Simulation summary

Q: What does TASK give for V_O near the a-La<sub>2</sub>O<sub>3</sub>/a-HfO<sub>2</sub> interface (d = 3.5 Å from interface 1 into a-La<sub>2</sub>O<sub>3</sub>, local coordination 4 × La) (remark: one site in one model; shallow levels aren't counted; the defect moves or rebonds away from this site; includes a wider rearrangement of the stack; a charge that is stable in HSE06 wasn't tried in r2SCAN; a lower structure may be missing)?
A: The thermodynamically stable charge state with E<sub>F</sub> at the valence band maximum of amorphous La<sub>2</sub>O<sub>3</sub> is 2 e and the stable charge q with the Fermi energy at the amorphous La<sub>2</sub>O<sub>3</sub> conduction-band edge is -2 e.

Q: What does r2SCAN give for interstitial H near the interface of amorphous La2O3 on amorphous SiO2 (5.5 Å into the amorphous La2O3 from interface 1, bonded to 1 La + 1 O at charge +2, bonded to 4 La at charge -1) (remark: one site in one model; shallow levels aren't counted; includes a wider rearrangement of the stack; its depth differs with its charge)?
A: The thermodynamically stable charge state with E<sub>F</sub> at the valence band maximum of amorphous La<sub>2</sub>O<sub>3</sub> is 1 e and the stable charge q with the Fermi energy at the amorphous La<sub>2</sub>O<sub>3</sub> conduction-band edge is -1 e.